First-principles data

## FeCo3B2 (Fmm2)
r2SCAN results
formation energy: -0.2 eV per atom

## TaNb$_3$Pt$_4$In$_3$Ga (No. 23)
r²SCAN+rVV10 results
formation energy: -0.6 eV per atom

## Pd$_3$Zn$_{23}$ (No. 174)
r2SCAN results
formation energy: -0.2 eV per atom

## Cu$_{27}$Pb$_2$Sn$_{24}$Sb$_4$ (No. 12)
r2SCAN results
formation energy: 0.0 eV per atom

## Ag15ZnGeP15N32 (I-4)
r²SCANh results
formation energy: -0.2 eV per atom

## Ta$_{10}$C$_9$ (No. 12)
r2SCAN results
formation energy: -0.7 eV per atom
experimental value: TaC0.90 (alloy, γ, Fm-3m): formation enthalpy = -132.8 kJ/mol (298 K)

## Ba$_3$Sr$_3$Be$_2$O$_8$ (No. 155)
r2SCAN results
formation energy: -2.9 eV per atom

## covellite CuS
r2SCAN results
formation energy: -0.3 eV per atom
experimental value: formation enthalpy = -53 kJ/mol (hexagonal)

## MgCd$_2$BeS$_4$ (No. 82)
HSE06 results
formation energy: -1.0 eV per atom

## Li$_3$TaO$_4$ (No. 12)
r2SCAN results
formation energy: -2.7 eV per atom

## Li$_{12}$HgCd$_5$S$_{12}$ (No. 35)
r²SCAN+rVV10 results
formation energy: -1.1 eV per atom

## Mg$_6$Ga$_2$O$_9$ (No. 162)
HSE06 results
formation energy: -2.5 eV per atom

## CsNaSr$_6$Nb$_{16}$O$_{32}$ (No. 6)
r2SCAN results
formation energy: -2.8 eV per atom

## Y3MoO6 (R-3)
r²SCAN+U results
formation energy: -3.5 eV per atom

## K$_6$Li$_{16}$Au$_7$ (No. 225)
r2SCAN results
formation energy: -0.3 eV per atom

## Y4PbSb3 (I4/mmm)
r²SCAN+rVV10 results
formation energy: -1.2 eV per atom